Computed values

1. BaNd2O4 [Pnma]: DFT-r2SCAN elastic stiffness C11 131 GPa, elastic stiffness C12 69.9 GPa, elastic stiffness C13 53.6 GPa, elastic stiffness C22 230 GPa, elastic stiffness C23 84.4 GPa, elastic stiffness C33 175 GPa
2. LaZn2PN4 [I-42m]: DFT-HSE06 theoretical electronic band gap 3.21 eV
3. KCeFeS3 [Cmcm, no. 63]: DFT-HSE06 theoretical electronic band gap 1.16 eV
4. Nb2CoNi3 [P6_3/mmc, no. 194]: DFT-r2SCAN Nb 4d contribution to N(EF) in states per eV per Nb atom 1.78, Co 3d contribution to N(EF) in states per eV per Co atom 0.94, Ni 3d contribution to N(EF) in states per eV per Ni atom 0.84
5. La4Rh3Bi8 [P-4m2, no. 115]: r2SCAN+rVV10 net spin moment 0.06 μB/atom
6. Ac6TcO12 [R-3, no. 148]: DFT-r2SCAN average Bader volume per Ac atom 22.4 Å^3, average Bader volume per Tc atom 9.6 Å^3, average Bader volume per O atom 15.8 Å^3
7. Ti13Co8Al9 [R3m, no. 160]: DFT-r2SCAN minimum cobalt–aluminum bond distance d_min 2.40 angstrom, minimum titanium–cobalt bond distance d_min 2.40 angstrom
8. Co2Ni5Ir [Immm, no. 71]: DFT-r2SCAN colour parameter L* 87, CIELAB a* -1, CIE b* 3, CIELAB chroma 3